Simulation summary

* La2Tl2SSe3 in P3m1: r²SCAN minimum optical phonon frequency ω_min at the Γ point (imaginary modes negative) 29.59 cm⁻¹, average ε∞ 6.719, polarization-averaged long-wavelength refractive index 2.592, birefringence (ne − no) 0.045
* Y₃SeP₂ in Immm, orthorhombic: r²SCAN minimum optical phonon frequency ω_min at the Γ point (imaginary modes negative) 109.9 cm⁻¹
* CsRbThSrS₄ in P2/m, monoclinic: r²SCAN minimum optical phonon frequency ω_min at the Γ point (imaginary modes negative) 49.26 cm⁻¹
* Sc₃As₂Se in Immm, orthorhombic: MACE-MPA-0 (machine-learned potential) minimum optical phonon frequency ω_min at the Γ point (imaginary modes negative) 100.6 cm⁻¹
* MgOBr in C2/m, monoclinic: HSE06+D3 minimum optical phonon frequency ω_min at the Γ point (imaginary modes negative) -190.0 cm⁻¹
* CaLaNi₂Si₄ in Amm2, orthorhombic, P = 6 GPa: HSE06 minimum optical phonon frequency ω_min at the Γ point (imaginary modes negative) 121.2 cm⁻¹
* FrK₂F₃ in P3̄m1, trigonal, ε_[0001] = +1.2%, uniaxial: SG4 minimum optical phonon frequency ω_min at the Γ point (imaginary modes negative) 47.18 cm⁻¹, average ε∞ 2.245, polarization-averaged long-wavelength refractive index 1.498, birefringence (ne − no) -0.035
* PbGe₃ in R3m, rhombohedral, same cell size and shape as SnGe₃: GGA-PBEsol minimum optical phonon frequency ω_min at the Γ point (imaginary modes negative) 21.99 cm⁻¹
* RhGeO₄ in Cmmm, orthorhombic: HSE06 minimum optical phonon frequency ω_min at the Γ point (imaginary modes negative) 149.3 cm⁻¹
* tin(IV) sulfide (SnS₂) in Fd3̄m, cubic: CHGNet 0.3.0 (machine-learned potential) minimum optical phonon frequency ω_min at the Γ point (imaginary modes negative) 65.02 cm⁻¹
* Cs2TlCl3 in Immm: HSE06 minimum optical phonon frequency ω_min at the Γ point (imaginary modes negative) -47.33 cm⁻¹
* Mo2InSn3 in Fmm2: HSE06 minimum optical phonon frequency ω_min at the Γ point (imaginary modes negative) 102.7 cm⁻¹
* YRh₂NiB in P4/mmm, tetragonal: GAM minimum optical phonon frequency ω_min at the Γ point (imaginary modes negative) 118.0 cm⁻¹
* In₃BN₂SbP in Cm, monoclinic: r²SCAN minimum optical phonon frequency ω_min at the Γ point (imaginary modes negative) 64.05 cm⁻¹
* CuAu₂In₄ in R3̄m, rhombohedral: GGA-PBEsol minimum optical phonon frequency ω_min at the Γ point (imaginary modes negative) 50.02 cm⁻¹
* Cu₂Al₃ in P3̄m1, trigonal, ε_[112̄0] = -1%, uniaxial: EAM (force field) minimum optical phonon frequency ω_min at the Γ point (imaginary modes negative) 180.9 cm⁻¹